DFT results

With SevenNet-0 (machine-learned potential), we obtain for NdCN₂F [Cmcm] a lowest zone-center optical phonon frequency (negative if imaginary) of 84.95 cm^-1.

With PBEsol+D3(BJ), we obtain for a nanosheet of BiSbTe₃ (+1% uniaxial strain along the shortest lattice vector) an ionization potential of 5.14 eV.